Calculations on a surface Zn atom (bonded to 4 O, and to O of the adsorbate; 1.3 Å below the adsorbate-free surface's top heavy atom) beside reacted hexafluoroacetylacetone (enol) (split into C5HF6O2 (on Zn) and H (on O)) on hydroxylated wurtzite ZnO(10-10) with 3.0 on-top OH, 3.0 μ-OH and 3.0 H2O per square nanometre (surface concentration Γ = 0.75 nm⁻²) with PBEsol ΔSCF on r2SCAN+rVV10 geometries (remark: its lab check passed, but had no case like this; its calibration, in a metal, may not carry over; other products may be lower) yield a BE(Zn 2p3/2) relative to E_vac of the surface prior to adsorption (single-line experimental calibration) of 1025.82 eV.